{"formula": "adsorbed TaHCl4 on Al-terminated Al3Ta(110)", "xc": "rev-vdW-DF2", "d(Ta_ads–Al_surf), shortest [Å]": 2.79, "shortest bond between an Ta atom of the adsorbate and an Ta atom of the surface [Å]": 2.90, "d(Cl_ads–Al_surf), shortest [Å]": 2.32, "d(H_ads–Al_surf), shortest [Å]": 1.72, "longest Ta-Cl bond length in the adsorbate [Å]": 2.60, "intramolecular Ta–H bond length of the adsorbed species [Å]": 1.84}